First-principles data

| compound | space group | case | functional | remark | result |
|---|---|---|---|---|---|
| Y2AuP2O | C2/m | - | r2SCAN | - | density of states within about 0.4 eV of the Fermi level 0.082 states/eV per atom |
| Ga5Al2As6Sb | R3m | neutral Ga vacancy (site 4 of 5), 42-atom cell, from the pure elements | PBEsol | doubtful: it relaxed to a cell whose proportions differ from the given one's by over 8% | formation energy 2.98 eV |
| Fe2Co3Ge | P-3m1 | neutral Co-on-Fe antisite, 36-atom cell, from the pure elements | r2SCAN | doubtful | formation energy 0.56 eV |
| Sc5CuSe5S3 | Cm | - | LDA | doubtful: it includes the strain energy of another functional's geometry | energy of mixing from Sc5CuS8 and Sc5CuSe8 in the F-43m structure 0.040 meV/atom |
| MgRh2BiO6 | R3 | C replacing O (3-fold site), 1 in 24 | SevenNet-0 (machine-learned potential) | - | substitution energy 4.32 eV |
| Rb2RuI6 | Fm-3m | (111) surface plane, 12.7 Å film | PBEsol | - | magnetic moment 0.22 μB per atom |
| hexagonal perovskite BaNiO3 | - | (11-20) surface plane, 5.6 Å film | MACE-MPA-0+D3(BJ) (machine-learned potential) | - | surface energy 1.20 J/m² |
| BaH4O3 | Pmc2_1 | neutral H vacancy (site 3 of 3), 32-atom cell | HSEsol | - | theoretical widest gap near the Fermi level 3.071 eV; theoretical gap between filled and empty levels 3.071 eV; net spin moment of the cell 1 μB; largest spin moment on one atom 0.599 μB |
| La4Ni3Sb8 | Fmm2 | Cd replacing Sb (site 3 of 3), 1 in 16 | r2SCAN+SOC | doubtful: it includes the strain energy of another functional's geometry | substitution energy 1.71 eV |
| MgCdZn2O4 | P-42m | neutral Mg vacancy, 32-atom cell | r2SCAN | - | net spin moment of the cell 2 μB; largest spin moment on one atom 0.300 μB |
| TaNi3 | Pm-3n | Fe replacing Ni, 1 in 24 | PBEsol | - | density of states within about 0.4 eV of the Fermi level 0.862 states/eV per atom; spin polarisation near the Fermi level -8.36 %; net spin moment of the cell 3.213 μB; largest spin moment on one atom 2.211 μB |
| Sc2Ni2In | - | (100)-oriented slab, about 7 Å thick (on the ordered crystal's own axes), with Cu for the outermost Ni | vdW-DF2 | - | density of states within about 0.2 eV of the Fermi level 0.736 states/eV per atom |